- Cl-covered Si(001)-2×1, strained by +1.5% in its plane, reaction GeH4(g) + Cl* → H* + GeH3Cl(g) (exchange with a surface group; the two bonds swap partners) at a surface Si atom, lateral cell area of 2.44 nm²: transition-state theory on ωB97M-V//r2SCAN+rVV10 with a CCSD(T) cluster correction (remark: not checked against measurements) decadic logarithm of the rate per available site in 1/s, from the gas phase over the barrier, at 1 Torr and 400 °C -9.2, decadic logarithm of the rate per available site in 1/s, from the gas phase over the barrier, at 1 Torr and 600 °C -6.3, decadic logarithm of the rate per available site in 1/s, from the gas phase over the barrier, at 1 Torr and 800 °C -4.5, decadic logarithm of the rate per available site in 1/s, from the gas phase over the barrier, at 1 Torr and 1000 °C -3.2